Simulation summary

MS2 gives BaFe2Se3 (barium iron selenide) in #62 a formation energy of -0.94 eV/atom.